Simulation summary

| crystal | case | functional | remark | result |
|---|---|---|---|---|
| Si(100)-(2×1) with Cl-saturated dimers (1 Cl on each dimer Si) | one impact of a neutral 50 eV Ar atom, incident at 30° from the normal, on a line that passes 1.19 Å from Cl 1.9 Å above the top and 1.03 Å from Si 1.2 Å below the top, slab at 0 K, depths below the host's highest atom, negative above it | r2SCAN molecular dynamics | one trajectory, not a mean | kinetic energy of the slab (at 0.8 fs) 0.00 eV; kinetic energy of the slab (at 5 fs) 0.00 eV; kinetic energy of the slab (at 9.2 fs) 0.00 eV; kinetic energy of the slab (at 13.5 fs) 0.16 eV; kinetic energy of the slab (at 18 fs) 2.13 eV; kinetic energy of the slab (at 19 fs) 3.13 eV |
| (0001) surface of β-Si$_{3}$N$_{4}$ bearing 6.0 NH$_{2}$ and 6.0 NH per nm² | one impact of a neutral 25 eV Ar atom, incident along the normal, aimed at a point 0.1 Å from the highest Si atom, on a line that passes 0.52 Å from H 0.9 Å above the top and 0.98 Å from N at the top, slab at 0 K, depths below the host's highest atom, negative above it | r2SCAN molecular dynamics | one trajectory, not a mean | kinetic energy of the slab (at 203.9 fs) 6.32 eV |